Simulation summary

GaSe, neutral Se-on-Ga antisite in a sheet, 36-atom cell by HSE → calculated HOMO-LUMO energy gap ΔE_HL 1.049 eV, total magnetic moment per cell 1 Bohr magnetons, highest spin magnetic moment among all atomic sites 0.206 Bohr magnetons
orthorhombic CoInY2 (Cmcm) by r²SCAN → calculated band gap 0.00 eV
NiV2Se4, (010) film, about 8 Å thick, with Te for the outermost Se by vdW-DF-cx → DOS within ~0.2 eV of E_F 0.724 states/eV per atom, spin polarization near the Fermi level 5.38 %, highest spin magnetic moment among all atomic sites 1.171 Bohr magnetons
orthorhombic CSiV3 (Cmcm), N_{C} center, substitution level 1/6 by HSE → DOS within ~0.4 eV of E_F 0.413 states/eV per atom
monoclinic Pb4Se5Sr2Te (C2) by BLYP (remark: doubtful: it includes the strain energy of another functional's geometry) → E_mix (ref. SrPb2Te3 and SrPb2Se3, both Immm) 9.831 meV/atom
AgF2H (R-3m), neutral Ag vacancy, 32-atom cell by HSE → calculated max. energy gap near E_F 3.047 eV, total magnetic moment per cell 0.999 Bohr magnetons, highest spin magnetic moment among all atomic sites 0.242 Bohr magnetons
Cd2SnO4 (Pbam), Ca substituting for Sn, 1 in 4 by r²SCAN0 → calculated HOMO-LUMO energy gap ΔE_HL 1.352 eV, total magnetic moment per cell 2 Bohr magnetons, highest spin magnetic moment among all atomic sites 0.682 Bohr magnetons
orthorhombic CdSeTeZn (I2_12_12_1), Bi_{Se} center (site 2 of 2), substitution level 1/8 by HSE → calculated max. energy gap near E_F 0.587 eV, calculated HOMO-LUMO energy gap ΔE_HL 0.000 eV
PtPdSi (Amm2) by PET-OMAD-S (machine-learned potential) → volume per atom 14.1 Å³ per atom
tetragonal AlPt5(110) slab (P4/mmm), film 9.8 angstroms in thickness by r²SCAN → DOS within ~0.2 eV of E_F 0.957 states/eV per atom
tetragonal Nb4NiP(101) slab (P4/mcc), film 7.7 angstroms in thickness by HSE (remark: doubtful: it includes the strain energy of another functional's geometry) → specific surface energy 2.46 J m-2
triclinic Au5BiS4(100) slab (P-1), film 4.0 angstroms in thickness by r²SCAN+SOC → DOS within ~0.2 eV of E_F 0.401 states/eV per atom
cubic GeMn2Ta(110) slab (Fm-3m), film 6.2 angstroms in thickness by WC → net magnetic moment μ 1.23 μ_B/atom
tetragonal NbTa4W5(110) slab (P4/mmm), film 9.1 angstroms in thickness by HSE → calculated band gap 0.00 eV
Sn2MnTe4 (C2/m), (100) surface, 6.8 Å film by MACE-MPA-0 (machine-learned potential) → specific surface energy 0.26 J m-2
nickeline (nickel monoarsenide), neutral v_{As} center, 32-atom supercell by GGA-PBEsol → DOS within ~0.4 eV of E_F 0.584 states/eV per atom
orthorhombic N6NbTi3Zr2 (Pmm2), neutral v_{Ti} center (site 1 of 3), 48-atom supercell by r²SCAN+rVV10 → DOS within ~0.4 eV of E_F 0.381 states/eV per atom
güggenite (Cu2MgO3), Bi_{Mg} center, substitution level 1/8 by r²SCAN → DOS within ~0.4 eV of E_F 0.367 states/eV per atom
monoclinic GeMgO6SiZn (Cc) by GGA-PBEsol → volume per atom 11.2 Å³ per atom
B4CaNb, slab cut parallel to the (11-20) plane, approx. thickness 8 Å, Ba instead of the outermost Ca by HSE → DOS within ~0.2 eV of E_F 0.299 states/eV per atom
orthorhombic MnPZr(010) slab (Pnma), film 3.6 angstroms in thickness by GGA-PBEsol → DOS within ~0.2 eV of E_F 0.870 states/eV per atom, spin polarization near the Fermi level -34.98 %, highest spin magnetic moment among all atomic sites 2.269 Bohr magnetons
tetragonal CuIn2MnS4 (I-42m) by GGA-PBEsol → DOS within ~0.4 eV of E_F 0.337 states/eV per atom, spin polarization near the Fermi level -63.82 %, highest spin magnetic moment among all atomic sites 3.706 Bohr magnetons
CaCuGaLa, slab cut parallel to the (110) plane, approx. thickness 10 Å, Mg instead of the outermost Ca by r²SCAN → DOS within ~0.2 eV of E_F 0.536 states/eV per atom
triclinic AlPSSe3 (P1), I_{S} center, substitution level 1/8 by WC → calculated HOMO-LUMO energy gap ΔE_HL 0.260 eV
beta-lithium iron(II) phosphate, Ga_{Fe} center, substitution level 1/4 by PBEsol+SOC → total magnetic moment per cell 11.02 Bohr magnetons, highest spin magnetic moment among all atomic sites 3.455 Bohr magnetons, largest single-atom μ_orb (magnitude) 0.088 Bohr magnetons
C5Nb4V, slab cut parallel to the (110) plane, slab thickness ca. 9 Å, Miller indices {321} in the underlying cubic lattice, Mo substitution at the outermost Nb positions by r²SCAN → E_vac − E_F 3.93 eV
monoclinic CaRb2Se4Sn2(010) slab (C2/m), film 6.2 angstroms in thickness by BEEF-vdW (remark: doubtful: the cell's symmetry or starting geometry may have kept it from a lower structure) → ionisation energy 4.68 eV
SnSi3C (R3m) by optPBE-vdW (remark: doubtful: it includes the strain energy of another functional's geometry) → ΔH_f 0.46 eV/atom
rhombohedral As4BGa4Sb (R3m) by HSEsol → calculated HOMO-LUMO energy gap ΔE_HL 0.000 eV
monoclinic AgITe (C2/m) by HISS+SOC → calculated band gap 1.11 eV
monoclinic Al3GaIn2N6 (Pm), Sn_{Al} center (site 3 of 3), substitution level 1/6 by r²SCAN → unit-cell parameter a 4.674 Å, b-axis length 3.289 Å, c-axis length 9.883 Å, mean dopant-site bond length (CN = 4) 2.096 Å, lattice volume change on a per-atom basis 4.382 %
monoclinic Al2Cs2P2S(010) slab (C2/m), film 7.9 angstroms in thickness by r²SCAN → E_vac − E_CBM 1.89 eV